DFT results

Calculations on Cs2MoI6 (cesium molybdenum iodide) (space group P-3m1) with HSE06 (remark: doubtful: it includes the strain energy of another functional's geometry) yield a formation energy per atom of -0.99 eV per atom.
Calculations on Fe5RhPt2 intermetallic (space group I4/mmm) with r²SCAN (remark: doubtful: it includes the strain energy of another functional's geometry) yield a formation energy per atom of -0.15 eV per atom.
Calculations on Zn6Te5S (space group I222) with PBEsol yield a formation energy per atom of -0.31 eV per atom.
Calculations on TiTaNiAl5 intermetallic (space group P4/mmm) with TM (remark: doubtful: it includes the strain energy of another functional's geometry) yield a formation energy per atom of -0.26 eV per atom.
Calculations on Na2PbI4 (sodium lead iodide) (space group Imma) (Imma atomic arrangement with 46% mixed pairs) with r²SCAN yield a formation energy per atom of -1.28 eV per atom.
With r²SCAN, we obtain for InGeP (space group P6_3mc) a formation energy per atom of 0.08 eV per atom.
Calculations on Cr2Mn3Al intermetallic (space group P4/mmm) with PET-OMat-S (machine-learned potential) yield a formation energy per atom of -0.15 eV per atom.
Calculations on Ca5Au4Mg intermetallic (space group P4/mmm) with HSE06 (remark: doubtful: it includes the strain energy of another functional's geometry) yield a formation energy per atom of -0.59 eV per atom.
With HSE06, we obtain for Nb4Zn3 (space group P6/mmm) a formation energy per atom of -0.16 eV per atom.
Calculations on RbMnS2 (rubidium manganese sulfide) (space group I-4m2) with LDA (remark: not the ground state; doubtful) yield a formation energy per atom of -0.80 eV per atom.
With LAK, we obtain for Ga3AlN4 (space group Cm) a formation energy per atom of -0.92 eV per atom.
Calculations on RhAl5 intermetallic (space group P4/mmm) with PET-OMat-S (machine-learned potential) yield a formation energy per atom of -0.34 eV per atom.